Simulation summary

formula; system; method; remark; rise in potential energy 0.8 fs into the simulation [eV]; rise in potential energy 5 fs into the simulation [eV]; rise in potential energy 9.2 fs into the simulation [eV]; rise in potential energy 13.4 fs into the simulation [eV]; rise in potential energy 17.6 fs into the simulation [eV]; rise in potential energy 21.7 fs into the simulation [eV]
Cl-passivated 2×1 Si(100) surface with each dimer atom capped by a single Cl; one impact of a neutral 50 eV Ar atom, incident at 75° from the normal, on a line that passes 0.97 Å from Cl 1.9 Å above the top and 0.70 Å from Cl 1.9 Å above the top, slab at 0 K, depths below the host's highest atom, negative above it; r²SCAN molecular dynamics; one trajectory, not a mean; -0.02; 0.00; 0.02; 0.04; 0.03; 0.05